HSE06 gives cubic MgCa₃O₄ (space group P4̄3m, No. 215) a lowest ω_opt(Γ) (< 0 if imaginary) of 169.1 cm-1.

PBEsol+D3(BJ) predicts that cubic BeZn₃Te₄ (space group P4̄3m, No. 215) has a lowest ω_opt(Γ) (< 0 if imaginary) of 52.32 cm-1, an average electronic part of the relative permittivity of 8.595, a n∞ (orientational average) of 2.932 and a Δn (ne − no) of 0.000.

r²SCAN gives trigonal InGa₃P₄ (space group P3m1, No. 156) ((101̄0) plane strained biaxially by -3.6%, remaining dimensions unchanged) a lowest ω_opt(Γ) (< 0 if imaginary) of 45.83 cm-1.

In the lab, ZnSiN2 (Pna21) shows a refractive index of 2.18 (film, at 676.4 nm, in the basal plane, TM guided mode, assumed to be n_y). PBEsol gives orthorhombic ZnSiN₂ (space group Pna2₁, No. 33) ((001) plane strained biaxially by +1%, remaining dimensions unchanged) a lowest ω_opt(Γ) (< 0 if imaginary) of 139.2 cm-1, an average electronic part of the relative permittivity of 5.236 and a n∞ (orientational average) of 2.288.

PBEsol predicts that tetragonal NaLaVO₄ (space group P4/nmm, No. 129) (-1.5% strain applied along the [001] axis) (remark: not the ground state) has a lowest ω_opt(Γ) (< 0 if imaginary) of 69.94 cm-1.

PET-OMat-S (machine-learned potential) gives WC-type MoP ((112̄0) plane strained biaxially by +2%) a lowest ω_opt(Γ) (< 0 if imaginary) of 340.4 cm-1.

Measurements on unstrained TiC (NaCl type, Fm-3m) find a resistivity of 50 μΩ cm. Measurements on unstrained TiC (cubic, Fm-3m) find a resistivity of 52.5 μΩ cm. PBEsol gives rock-salt TiC (space group Fm3̄m, No. 225) (+1.5% [001] uniaxial strain, lateral dimensions fixed) a lowest ω_opt(Γ) (< 0 if imaginary) of 502.7 cm-1, a phonon contribution to the basal-plane electrical resistivity at room temperature of 13.04 micro-ohm cm, a phonon-limited electrical resistivity ρc at room temperature of 13.83 micro-ohm cm, an electron-phonon coupling constant λ of 0.205 and a 300 K electron mean free path of 20.25 nm.

HSE06 predicts that hexagonal CoSnO₂ (space group P6₃/mmc, No. 194) has a lowest ω_opt(Γ) (< 0 if imaginary) of 40.86 cm-1.